* Ga2GeTe (I-42d): r²SCAN formation energy from the elements -0.24 eV per atom
* wurtzite GaSb (P63mc), (10-10) surface: r²SCAN surface energy σ 0.47 J m⁻²
* BaY2O4 (Pnma): r2SCAN0 calculated Eg 5.94 eV
* HfTi2N2 (Immm): r²SCAN formation energy from the elements -1.67 eV per atom
* Hf2CoIn (P4/mmm): PBEsol average volume per atom 18.1 Å³/atom
* IrGe (Pnma): the bands' velocities (r2SCAN, with PBEsol's spin-orbit correction) plasma energy ħω_p calculated with r2SCAN, including any SOC shift 4.72 eV
* NiHfF6 (Fm-3m), (01-12) surface: r²SCAN (remark: may be polar) surface energy σ 1.35 J m⁻²
* SrZnO2 (Pnma): PBEsol, with HSE06's band energies hole transport lifetime τtr 5 fs, hole mobility along the highest-mobility axis (full matrix elements) 10 cm²/Vs, thermopower magnitude at a hole density of 10¹⁸ cm⁻³ from the same model 640 μV/K, HSE06 valence-band density-of-states mass 5.17 m_0, μ(m*_DOS/m0)^(3/2) for electrons 24 cm²/Vs, hole weighted mobility μw (mobility × DOS mass^(3/2)) 48 cm²/Vs
* tetragonal scheelite BiVO4 (I41/a), (101) surface: r2SCAN+rVV10 surface energy σ 0.64 J m⁻²
* LuCuO2 (R-3m): DD-RSH-CAM with spin-orbit coupling calculated energy by which the lowest direct gap exceeds the band gap with the DD-RSH-CAM functional 0.35 eV
* Pt3AuB (P-62m): r²SCAN volumetric mass density 18.35 g/cm3, energy above the convex hull of competing phases 53 meV/atom, cohesion energy 5.49 eV per atom, N(EF) 0.39 per eV per atom
* Be5Te3Se2 (C2): Slack's formula on r2SCAN's elastic constants Slack-model lattice thermal conductivity κL at 300 K 11.5 W/m·K